{"compound": "Hg2LiS4Tl", "space_group": "I-42m", "method": "r²SCAN+rVV10", "bandgap pressure coefficient α_P [meV/GPa]": 23.2, "calculated change in band gap per unit volumetric strain [eV]": -1.11, "calculated direct band gap deformation potential ∂E_g,dir/∂ln V [eV]": -1.11, "inverse volume compressibility [GPa]": 47.8}
{"compound": "PdPtS2", "space_group": "Pmmm", "method": "r2SCAN meta-GGA", "bandgap pressure coefficient α_P [meV/GPa]": 12.6, "calculated change in band gap per unit volumetric strain [eV]": -1.47, "inverse volume compressibility [GPa]": 117}
{"compound": "Hf2InNi2Sb", "space_group": "I-42d", "method": "r2SCAN meta-GGA", "bandgap pressure coefficient α_P [meV/GPa]": 5.1, "calculated change in band gap per unit volumetric strain [eV]": -0.69, "calculated direct band gap deformation potential ∂E_g,dir/∂ln V [eV]": -0.69, "inverse volume compressibility [GPa]": 136}
{"compound": "M-niobia", "method": "r2SCAN meta-GGA", "bandgap pressure coefficient α_P [meV/GPa]": -27.4, "calculated change in band gap per unit volumetric strain [eV]": 4.73, "inverse volume compressibility [GPa]": 173}